First-principles data

CuLaO₃ (space group Ama2, #40), calcium at the lanthanum position, 1 in 8 by DD-r2SCANH → theoretical HOMO-LUMO gap 1.815 eV, total magnetic moment per cell 1 μB, largest local spin magnetic moment μ_spin 0.459 μB
InN₂Sc (space group Pmma, #51), oxygen at the nitrogen position (next to 5 In and 1 Sc), 1 in 16 by r2SCAN → a-axis length 6.476 Å, b-axis lattice constant 3.256 Å, cell parameter along the c axis 9.113 Å, ⟨d⟩ from the doped site to its 6 NNs 2.352 Å, per-atom volume change ΔV/V0 0.026 %
Mg₄S₇SeZn₄ (space group P3m1, #156), neutral zinc-site vacancy (site 2 of 4), 48-atom cell by r2SCAN → average outward movement of the atoms coordinating the defect site 0.077 Å, largest displacement of a host atom 0.157 Å
Sc₃Te₄ (space group P-1, #2) by PBEsol → density of states within about 0.4 eV of the Fermi energy 0.459 states/eV per atom